DFT results

r2SCAN+D3(BJ)-ATM run on Mo₂SSeTe₂, Bi_{Se} center in a sheet, 1-in-6 replacement (remark: doubtful) finished: E_vac − E_VBM = 5.3 eV
DFT-r2SCAN run on tetragonal ScMnGe in #139 (remark: doubtful) finished: heat of formation = -0.6 eV atom⁻¹
HSEsol run on orthorhombic La₂ZrScBiSb in #44 finished: atomic volume = 28 A^3/atom
DFT-r2SCAN run on tetragonal SiGe (001) surface in #91, 9.7 Å slab, dangling bonds saturated with H finished: electron affinity = 3.6 eV
DFT (LDA) run on monoclinic Bi₃TeSe₃ in #11, Pb_{Bi} center (next to 4 Se and 2 Te), 1-in-12 replacement finished: mean density of states in a window of roughly ±0.4 eV centred on EF = 0.294 states/eV per atom
PET-OMAD-S (machine-learned potential) run on tetragonal TiW₈ (110) surface in #139, film 13.4 angstroms in thickness finished: γ_surf = 3.5 J/m2
DFT-HSE06 run on trigonal SiBi₄Se₇ in #164 finished: calculated maximum bandgap in the neighbourhood of the Fermi energy = 0.793 eV, calculated ε(lowest unoccupied) − ε(highest occupied) = 0.793 eV
OFR2 run on tetragonal YIr₂GaSi in #129 finished: mean density of states in a window of roughly ±0.2 eV centred on EF = 0.571 states/eV per atom
HISS+SOC run on orthorhombic Sb₂OS₂ (100) surface in #36, film 5.8 angstroms in thickness (remark: doubtful: the cells may differ in a second way, such as a distortion that only some of them made, so their differences needn't come from the stated change) finished: E_vac − E_VBM = 5.9 eV
r2SCAN+SOC run on orthorhombic Sr₂Ni₃AuSb₄ in #21, As_{Sb} center (site 1 of 3), 1-in-12 replacement finished: mean density of states in a window of roughly ±0.4 eV centred on EF = 0.484 states/eV per atom
DFT-r2SCAN run on tetragonal RuIr₆Ni in #123, Ir_{Ni} (q = 0) center, supercell of 32 atoms finished: average outward breathing displacement of the defect's nearest neighbours = 0.008 angstrom, maximum change in position of a host atom = 0.016 angstrom
DFT-PBEsol run on KLi2F3 in I4/mmm, neutral Li vacancy, 54-atom cell finished: total spin moment per cell = 1 μB, maximum local spin moment = 0.104 μB
DFT-PBEsol run on tetragonal MgAu₅Cu₄ in #123, V_{Mg} (q = 0) center, relative to the pure elements, supercell of 40 atoms finished: E_form = 2.0 eV
DFT (LDA) run on Ti2MoGe6 in C222, (001) surface, 13.4 Å film finished: mean density of states in a window of roughly ±0.2 eV centred on EF = 0.672 states/eV per atom
DFT (LDA) run on AgHgSBr in Pmma finished: calculated maximum bandgap in the neighbourhood of the Fermi energy = 1.152 eV, calculated ε(lowest unoccupied) − ε(highest occupied) = 1.152 eV
DFT-PBEsol run on YHf2Rh3 in P4/mmm finished: calculated energy band gap = 0.0 eV
MVS run on Ca5RhPd4 in P4/mmm, (110) surface, 5.0 Å film finished: mean density of states in a window of roughly ±0.2 eV centred on EF = 0.429 states/eV per atom
DFT-PBEsol run on Mg2ZnSi in Amm2 (remark: without LO-TO splitting) finished: top zone-centre optical mode = 324 cm-1
DFT-PBEsol run on spinel ZnSc₂Se₄ finished: heat of formation = -1.4 eV atom⁻¹
DFT-HSE06 run on cubic Ti₃In in #221, Ti_{In} (q = 0) center, supercell of 32 atoms finished: mean density of states in a window of roughly ±0.4 eV centred on EF = 0.887 states/eV per atom
DFT-HSE06 run on orthorhombic Mn₂FeNiGe₂ in #38 finished: mean density of states in a window of roughly ±0.4 eV centred on EF = 0.242 states/eV per atom, spin polarization near EF = -16.38 %, maximum local spin moment = 3.764 μB
DFT-HSE06 run on rhombohedral Cs₃Rb₂CuBi₂ in #166 finished: Voigt–Reuss–Hill shear modulus = 5.81 GPa, isotropic Young's modulus in the Voigt–Reuss–Hill (VRH) scheme = 15.11 GPa, C11 = 24.71 GPa, C12 = 9.48 GPa, C13 = 3.11 GPa, C33 = 32.57 GPa
DFT-PBEsol run on tetragonal Rb₂PdH₄ (100) surface in #136, film 11.6 angstroms in thickness finished: E_vac − E_VBM = 4.5 eV
DFT-PBEsol run on monoclinic CdHg₂Zn₂Te₅ in #5 finished: Voigt–Reuss–Hill shear modulus = 17.55 GPa, isotropic Young's modulus in the Voigt–Reuss–Hill (VRH) scheme = 46.58 GPa, νH = 0.327, longitudinal wave speed cL in a polycrystal = 3.182 km s⁻¹, S-wave velocity of the polycrystalline material = 1.613 km s⁻¹
DFT-HSE06 run on monoclinic In₃Ga₃AsSb₅ in #8, V_{Ga} (q = 0) center (next to 2 As and 2 Sb), supercell of 36 atoms finished: mean density of states in a window of roughly ±0.4 eV centred on EF = 0.255 states/eV per atom
HISS run on tetragonal Nb₂CoIrPb₂ in #115 finished: incompressibility = 181 GPa
DFT-HSE06 run on tetragonal Nb₅Mo in #123 (remark: doubtful: it includes the strain energy of another functional's geometry) finished: heat of formation = 0.0 eV atom⁻¹
HISS run on tetragonal K₂NiBr₅ in #123, S_{Br} center (5-fold site), 1-in-20 replacement (remark: doubtful: the cells may differ in a second way, such as a distortion that only some of them made, so their differences needn't come from the stated change) finished: total spin moment per cell = 3.994 μB, maximum local spin moment = 1.313 μB
MACE-MPA-0 (machine-learned potential) run on trigonal Sn₂Ge₃C in #156 finished: heat of formation = 0.4 eV atom⁻¹
DFT-r2SCAN run on monoclinic Ni₄AuSn in #12 finished: atomic volume = 13 A^3/atom
DFT-r2SCAN run on Al4Si in I4/m, (110) surface, 13.2 Å film finished: γ_surf = 1.1 J/m2
vdW-DF3-opt2 run on monoclinic HfSbTe₄ in #12, two-dimensional crystal, 2-layer stack finished: work function = 5.4 eV